First-principles data

According to transition-state theory on optB88-vdW//r2SCAN+rVV10, the reaction OH* + aniline → NHPh* + H2O on (-111) facet of monoclinic HfO2 bearing 2.3 terminal and 2.3 bridging hydroxyl (OH) groups per square nanometer (1.31 nm² cell, gas at 10 Pa) (remark: r2SCAN+rVV10 missed its lab check on sticking probabilities; a lower path may exist; an unconfirmed saddle; with estimated vibrations) has an Arrhenius activation energy referenced to the adsorbed state at 250 °C of 1.22 eV, a log10 of the rate constant from the adsorbed state in s⁻¹ at 250 °C of 2.0, a log10 of the backward rate constant (s⁻¹) at 250 °C of 9.2 and a log10 of the fraction of impinging molecules that react at 250 °C of -3.1.
According to transition-state theory on rev-vdW-DF2//r2SCAN+rVV10, the reaction O-H* + Ru(dmpd)2 → O-Ru(dmpd)* + Hdmpd (Ru(dmpd)2 = bis(2,4-dimethylpentadienyl)ruthenium) on SiOCH, modeled as methylated amorphous SiO2 with 2.8 Si-CH3 and 1.4 OH per nm² (1.45 nm² cell, gas at 10 Pa) (remark: this method missed its lab check on sticking probabilities; one patch of a glass that a learned potential made; the saddle may be that of another motion; the slab may have a lower form) has an Arrhenius activation energy referenced to the adsorbed state at 250 °C of 1.24 eV, a log10 of the rate constant from the adsorbed state in s⁻¹ at 250 °C of 1.6, a log10 of the backward rate constant (s⁻¹) at 250 °C of 4.4 and a log10 of the fraction of impinging molecules that react at 250 °C of -10.2.